ZnTiO2Cl2, Br substituting for Cl (next to 2 Ti) in a sheet, 1 in 8 by PBE (remark: doubtful) => E_vac − E_CBM 5.24 eV
Hf2CSn MAX phase (P63/mmc, #194), neutral Hf vacancy (V_Hf), supercell size: 32 atoms by PW91 (remark: doubtful) => mean density of states in a window of roughly ±0.4 eV centred on EF 0.310 states/eV per atom
PtSn4 (C2/c), neutral Pt vacancy, 30-atom cell, Sn-rich by r2SCAN => defect formation enthalpy ΔHf 1.35 eV
2H-LiNbS2 (P63/mmc, #194), (10-10) surface plane, slab thickness = 8.7 Å by PBEsol => surface energy γ 1.59 J/m2
LaLuO3, (11-20) film, about 8 Å thick (on the ordered crystal's own axes) by PBE => a-axis length 5.996 angstrom, lattice constant b 6.519 angstrom, average nearest-neighbor distance 2.179 angstrom, out-of-plane distance between the outermost atoms 6.017 angstrom
LiAlS2 (P3m1), (11-20) surface, 7.5 Å film by PBEsol+D3 => E_vac − E_CBM 3.39 eV
beta-Co, (111) surface plane, slab thickness = 6.0 Å by PET-OMat-S (machine-learned potential) => surface energy γ 2.10 J/m2; vs observed: Co (Fm-3m): mean surface energy 2.282 J/m² (high temperature, near melting point)
Ga3PAsSb (P3m1, #156) by PBE => lowest optical-branch frequency at the BZ center (negative for an imaginary mode) 42.93 cm⁻¹
InAlPSb (R3m, #160), (11-20) surface plane, slab thickness = 4.3 Å by r2SCAN => surface energy γ 0.53 J/m2
rutile CrO2, (100) surface plane, slab thickness = 4.4 Å by PBEsol => work function 5.75 eV
ZnAl2Se4 (Fd-3m) by r2SCAN (remark: doubtful: it includes the strain energy of another functional's geometry) => formation energy from the elements -0.95 eV atom⁻¹
ZrHfO4 (I41/a) by mBJ => theoretical Eg 5.45 eV